At the rev-vdW-DF2//r2SCAN+rVV10 level, the etch step (*Si)3Si(OH) + HF(g) → (*Si)2SiF(OH) + *SiH (HF breaking the Si-Si back bond) on H/Si(111) at a coverage of one H on every top-layer Si atom (A_cell = 1.15 nm²) (remark: not checked against measurements) shows an E_ads of the reactant (negative if bound) of -0.42 eV and a relative energy of the product (separated reactants = 0) of -0.45 eV.
At the RPBE//r2SCAN+rVV10 level, the etch step (*O)3Si(OH) + HF(g) → (*O)2SiF(OH) + *OH (HF breaking the Si-O back bond, with a neighbouring group of the surface as the proton's relay) on hydroxylated α-cristobalite SiO₂(101) surface with a single-silanol density of 4.9 OH/nm² (1.63 nm² slab cell) (remark: not checked against measurements) shows a reactant adsorption energy before reaction (negative means binding) of -0.40 eV, an energy of reaction, separated reactants to product of 0.56 eV and a reaction energy relative to the separated reactants, at the most favorable site found of -0.09 eV.
According to r2SCAN+rVV10, the reaction SiH2Cl2(g) → SiH2Cl* + Cl* (dissociative adsorption) at the two atoms of one dimer (bare Ge and bare Ge) on Ge(001)-(2×1) with all other surface sites capped by H (in-plane supercell area 2.56 nm²) (remark: not checked against measurements) has a reactant adsorption energy (negative if bound) of -0.41 eV and a product energy referenced to the separated reactants of -1.60 eV.
At the ωB97M-V//r2SCAN+rVV10 level, the etch step *HfF4 + HCl(g) → *HfF4-Cl + H (on 1 O) (HCl splitting its H-Cl bond) on a-HfO₂ surface, F surface density 6.7 nm⁻² (one Hf at the site coordinated before the step to O at 1.96, 2.03 and 2.03 Å and F at 2.16, 2.18, 2.25 and 2.43 Å, 1.19 nm² simulation cell) (remark: not checked against measurements; one patch of a glass that a learned potential made; one site of one small amorphous model; the surface is metastable, as it has a lower form) shows a reactant adsorption energy before reaction (negative means binding) of -0.56 eV.
At the RPBE//r2SCAN+rVV10 level, the reaction SiH3Cl(g) → SiH2Cl* + H* (dissociative adsorption; SiH2Cl goes to the Ge atom and H to the Si atom) at the two atoms of one dimer (bare Si and bare Ge) on clean Si(001)-(2×1) surface (in-plane supercell area 2.36 nm²) (remark: not checked against measurements) shows a reactant adsorption energy (negative if bound) of 0.00 eV and a product energy referenced to the separated reactants of -1.25 eV.
At the RPBE//r2SCAN+rVV10 level, the ligand transfer F* + GeCl4 → Cl* + GeFCl3, which hands Cl to a top Ga atom (originally bonded to 3 F and 2 O) on fluorinated β-Ga₂O₃(010) with 11.6 F/nm² (1.37 nm² slab cell) (remark: not checked against measurements; the surface is metastable, as it has a lower form) shows a reactant adsorption energy before reaction (negative means binding) of 0.56 eV and an E(adsorbed products) − E(separated reactants) of 0.62 eV.
At the r2SCAN+rVV10 level, the ligand transfer F* + Hacac → acac* + HF, which hands acac to a top Al atom (originally bonded to 4 F and 2 O) on AlOF in amorphous form (1.39 nm² slab cell) (remark: not checked against measurements; one site of one small amorphous model; the starting site has a lower form) shows a reactant adsorption energy before reaction (negative means binding) of -1.43 eV and a reaction energy with the surface in its lowest-energy configuration found, separated reactants to separated products of -0.69 eV.
At the HSE06-D3(BJ)//r2SCAN+rVV10 with a ωB97M-V cluster correction level, the etch step (*N)2SiF2 + HF(g) → (*N)SiF3 + *NH (HF breaking the Si-N back bond; once the site has reacted with 1 HF; the site also has a dative bond to *NH2) on F/NH-terminated β-Si₃N₄(0001) (6.0 F/nm², 6.0 NH/nm²) (A_cell = 1.50 nm²) (remark: not checked against measurements; a lower adsorbed state, with the proton already passed, may exist) shows an E_ads of the reactant (negative if bound) of -0.34 eV.